DFT results

Task: estimate the HSE06+D3(BJ) result for In incorporated on the Cd sublattice (site 1 of 5) in rhombohedral ordered CdS0.6Se0.4 [#160] (6.67% In-doped).
Answer: theoretical largest spacing between adjacent energy levels near the Fermi level 1.256 eV and theoretical HOMO-LUMO energy gap ΔEHL 0.000 eV

Q: What does LDA (VWN) give for orthorhombic PtSn4 [#68]?
A: The DOS within ~0.2 eV of EF is 0.355 states/eV per atom.

Task: estimate the DFT-PBEsol result for the trigonal InAlNSb(11-20) surface [#156] (5.8 Å thin film).
Answer: E_vac − EF 4.8 eV

Task: estimate the PBE0 result for Ag incorporated on the Zn sublattice in zinc blende ZnS (25% Ag-doped) (remark: doubtful).
Answer: total spin moment ms of the cell 0.111 μB and maximum atom-resolved spin moment 0.019 μB

Q: What does DFT-PBE give for a (10-10) film of Ag (about 7 Å thick, with Au for the outermost Ag) (remark: doubtful)?
A: The DOS within ~0.2 eV of EF is 0.263 states/eV per atom.

Task: estimate the WC result for a slab model of the (10-10) surface of boron nitride (BN) (thickness: approx. 9 Å).
Answer: theoretical bandgap 3.7 eV

Q: What does DFT-r2SCAN give for Bi incorporated on the Sn sublattice in trigonal ZrSnTe4 [#164] (1/4 substitution) (remark: doubtful: it includes the strain energy of another functional's geometry)?
A: The substitutional energy is 0.4 eV.

Task: estimate the SCAN result for a sheet of InGaSe2 [R3m] (4 layers) (remark: doubtful).
Answer: conduction band minimum below the vacuum level 4.3 eV